Computed values

| compound | space group | case | theory | mean E_surf [J/m²] | half the trace of the mean surface stress tensor (tensile positive) [N/m] |
|---|---|---|---|---|---|
| La2Sn2O7 pyrochlore | - | (110) facet, 2 O termination above LaSn and, on the other side, LaSnO3 termination above 2 O | DFT (r2SCAN) | 1.48 | 1.1 |
| theta-TaN | - | (10-11) facet, N termination above Ta and, on the other side, Ta termination above N | DFT (r2SCAN) | 3.36 | 4.9 |
| Zr3Cu4Si2 | P-62m | (10-10) surface, ending in ZrCu2 over Cu and, on the other side, ending in Cu over Si | DFT (r2SCAN) | 2.16 | 1.2 |
| Ca2RhAl3 | P63/mmc | (10-11) surface, ending in Al over Rh and, on the other side, ending in Ca over Ca and 2 Al | DFT (r2SCAN) | 1.19 | 1.2 |